Computed values

melt-quenched amorphous Te0.44As0.29Ge0.27 | r²SCAN with HSE06's shift (remark: a learned potential made the glass) | refractive index at 1550 nm 4.349
melt-quenched amorphous aluminum silicon oxynitride (Al0.51Si0.49O1.004N0.494) | HSE06 (remark: a learned potential made the glass) | calculated gap with tail states 4.57 eV
melt-quenched amorphous Te0.46As0.3Ge0.24 | r²SCAN+rVV10 (remark: a learned potential made the glass) | density 5.193 g/cm³ | Young's modulus 22.0 GPa | mean coordination 2.80 | mean bond length 2.603 Å | formation energy 0.0764 eV/atom
melt-quenched amorphous Se0.45Sb0.25As0.18Ge0.12 | r²SCAN+rVV10 (remark: a learned potential made the glass) | density 4.973 g/cm³ | Young's modulus 21.2 GPa | mean coordination 2.72 | mean bond length 2.557 Å | formation energy -0.0905 eV/atom
melt-quenched amorphous Te0.55Sb0.32As0.13 | r²SCAN with HSE06's shift (remark: a learned potential made the glass; this method failed a lab check: Tauc gap, between like materials) | calculated Tauc gap 0.669 eV
melt-quenched amorphous silicon yttrium aluminum oxynitride (Si0.5Y0.33Al0.17O1.026N0.483) | r²SCAN+rVV10 (remark: a learned potential made the glass) | density 3.710 g/cm³ | Young's modulus 120 GPa | mean coordination of the cations 4.81 | mean bond length 1.991 Å | formation energy -2.66 eV/atom
melt-quenched amorphous Se0.65S0.25Ag0.1 | r²SCAN+rVV10 (remark: a learned potential made the glass) | density 4.252 g/cm³ | Young's modulus 16.6 GPa | mean coordination 2.51 | mean bond length 2.413 Å | formation energy 0.0972 eV/atom
melt-quenched amorphous S0.59Ge0.3Sb0.11 | r²SCAN+rVV10 (remark: a learned potential made the glass) | density 3.395 g/cm³ | Young's modulus 23.0 GPa | mean coordination 2.69 | mean bond length 2.327 Å | formation energy -0.239 eV/atom
melt-quenched amorphous Te0.441Sb0.24Ga0.12Ge0.115Se0.084 | HSE06 (remark: a learned potential made the glass) | calculated gap without tail states 1.38 eV
a-Fe0.82B0.13Ta0.05 | r²SCAN (remark: a learned potential made the glass) | density 8.216 g/cm³ | mean coordination 12.4 | mean bond length 2.530 Å | formation energy 0.0705 eV/atom
melt-quenched amorphous Hf0.54Ta0.46O2.23 | r²SCAN+rVV10 (remark: a learned potential made the glass) | density 8.811 g/cm³ | Young's modulus 128 GPa | mean coordination of the cations 6.23 | mean bond length 2.057 Å | formation energy -3.39 eV/atom
melt-quenched amorphous zirconium silicon strontium hafnium oxynitride (Zr0.54Si0.18Sr0.16Hf0.12O1.079N0.508) | r²SCAN with HSE06's shift (remark: a learned potential made the glass) | calculated Tauc gap 3.65 eV | refractive index at 633 nm 2.211
a-Co0.68Nb0.18Fe0.14 | r²SCAN (remark: a learned potential made the glass) | density 8.729 g/cm³ | mean coordination 12.6 | mean bond length 2.605 Å | formation energy 0.0637 eV/atom
melt-quenched amorphous Zr0.29Bi0.21Pb0.19Te0.31O1.71 | r²SCAN with HSE06's shift (remark: a learned potential made the glass) | calculated Tauc gap 3.61 eV | refractive index at 633 nm 2.224
amorphous Zr83Al11La6 oxide | r²SCAN+rVV10 (remark: a learned potential made the glass) | density 5.389 g/cm³ | Young's modulus 132 GPa | mean coordination of the cations 6.42 | mean bond length 2.136 Å | formation energy -3.63 eV/atom
amorphous Ti76Ta9Hf8Zr7 oxide | r²SCAN+rVV10 (remark: a learned potential made the glass) | density 4.900 g/cm³ | Young's modulus 127 GPa | mean coordination of the cations 5.78 | mean bond length 1.974 Å | formation energy -3.32 eV/atom